crystal  symmetry  case  method  remark  result  observed
Ra3ZnTe4  Pnma, #62  (001) face  r2SCAN+rVV10  -  ionization potential (IP) 4.81 eV  -
KTlZnB2O5  P-1  -  r2SCAN  -  formation enthalpy -2.08 eV/atom  -
hcp Rh  P63/mmc  -  r2SCAN  -  average surface energy of the equilibrium crystal shape 2.35 J/m²; percentage area of the main crystallographic form in the equilibrium habit 32 %; flatness of the crystal's equilibrium form 1; elongation of the Wulff shape 1.01; Wulff crystal sphericity 0.96; formation energy of a 5-nanometer particle 0.299 eV/atom  -
ZnTiRuO6  Cmmm, #65  -  r2SCAN  -  total magnetic moment per atom 0.00 μB/atom  -
Ca3Sn2Te4  R-3m, #166  -  HSE06  -  calculated smallest valence-to-conduction band separation at the same k-point 0.26 eV; calculated energy gap including spin-orbit interaction 0.00 eV  -
SrNbO3  P2_1/c, #14  -  r2SCAN  -  formation enthalpy -2.94 eV/atom  -
tetragonal terbium pyrogermanate  -  V_{O}[0] center  r2SCAN  4f moments left out  vacancy-induced change in total magnetic moment 0.00 μB  -
CsKAuTeCl  Cmc21  -  r2SCAN  -  calculated density 4.94 g cm⁻³; formation energy with respect to competing phases 47 meV per atom; cohesive energy (E_coh) 3.05 eV/atom; DOS at E_F 0.01 per eV per atom  -
Na2CaSi3B3  P6_3/mcm, #193  -  r2SCAN  -  shear elastic modulus 68 GPa; tensile modulus 160 GPa  -
Hf2CuAu3  P4/nmm, #129  -  r2SCAN  the magnetic order is undecided  total magnetic moment per atom 0.06 μB/atom  -
Ba3Mo2O7  I4/mmm  -  r2SCAN  -  total magnetic moment per atom 0.00 μB/atom  -
MnFe6Co4Al  P4/nmm, #129  (101) face  r2SCAN  -  surface energy 2.74 J/m²  -
RbYTeSe  R3m, #160  -  r2SCAN  -  formation enthalpy -1.83 eV/atom  -
Hf4Zr5  P63/mmc  -  a learned potential, on slabs that it relaxed and DFT didn't  -  mean surface energy γ of the equilibrium morphology (slabs relaxed by ML force field, not by DFT) 2.00 J/m²; surface area share of the dominant form in the equilibrium morphology (slabs relaxed by ML potential, not DFT) 50 %; equilibrium morphology flatness from MLFF-optimised slabs without DFT re-optimisation 1; elongation of the Wulff construction from slabs optimized with a machine learning interatomic potential but not with DFT 1.02; equilibrium morphology sphericity (slabs optimised by ML potential, not by DFT) 0.97  -
Ga32As7P24N  P-43m, #215  (110) face  r2SCAN  -  surface energy 0.85 J/m²  -
Ni4In2RhRuO12  R3, #146  -  r2SCANh  -  total magnetic moment per atom 0.15 μB/atom  -
V3O  P2_1/m, #11  (130) face  r2SCAN  -  electron work function 4.21 eV  -
SrCu3O4  Cmmm, #65  -  r2SCAN+U  -  calculated smallest valence-to-conduction band separation at the same k-point 1.55 eV  -
Rb2BeSiO4  F-43m, #216  (110) face  r2SCAN  -  surface energy 0.42 J/m²  -
GeSeS  I212121  S vacancy  the study of a defect in HSE06 (with r2SCAN+rVV10's lattice and size correction)  -  HSE06 defect acceptor level above the VBM 1.99 eV; HSE06-calculated depth of the deepest sulfur vacancy defect level, measured from the nearer of the VBM and CBM 0.83 eV; donor ionisation energy E_C − E_D calculated with HSE06 2.35 eV  -
Ni2Ga3  P-3m1  -  r2SCAN  -  calculated density 7.96 g cm⁻³; formation energy with respect to competing phases 62 meV per atom; cohesive energy (E_coh) 3.93 eV/atom; DOS at E_F 0.40 per eV per atom  -
thorium molybdate  I4/m, #87  -  r2SCAN  -  formation enthalpy -2.70 eV/atom  ThMo2O8 (phase not stated): formation enthalpy -2742.2 kJ/mol (298.15 K, solution calorimetry)
Cs2Ta2Te3Se3  P3m1, #156  -  r2SCAN+rVV10  -  formation enthalpy -0.94 eV/atom  -
Ti8O15  Cmm2, #35  -  r2SCAN  -  compression modulus 162 GPa  -
Rb2NaGdH6  Fm-3m, #225  -  an estimate of Ce³⁺'s light (r2SCAN+U ΔSCF and a learned potential's force constants)  -  estimated Stokes shift for trivalent cerium 0.22 eV; estimated PL linewidth of each Ce(III) doublet component at T = 300 K 301 meV  -
NaTaN2  I-42d, #122  -  r2SCAN  -  formation enthalpy -1.08 eV/atom  -
Pd2Pt2Cu5Au11  P4/mmm, #123  -  r2SCAN  -  formation enthalpy -0.06 eV/atom  -
defect chalcopyrite cadmium thioaluminate  I-4, #82  -  r2SCAN  -  total magnetic moment per atom 0.00 μB/atom  -
Ge24PN31  R3m, #160  -  r2SCANh  -  calculated bandgap energy 2.32 eV  -
MnGa(AsF6)F6  P1, #1  -  r2SCAN+U+rVV10  the magnetic order is undecided  total magnetic moment per atom 0.20 μB/atom  -
GaCr3O6  I4_1/amd, #141  -  HSE06  -  calculated density 5.04 g cm⁻³; formation energy with respect to competing phases 33 meV per atom  -
Ta5Bi2Te2  P4/mmm  -  r2SCAN+rVV10  -  formation enthalpy -0.15 eV/atom  -